Calculated properties

At the GGA-PBEsol level, Mg2Bi2AsP (space group C2) (remark: doubtful: the cell and its end members may not have kept one structure) shows a ΔE_mix vs. C2 Mg2AsP3 and C2 Mg2Bi3As of 22.37 meV per atom.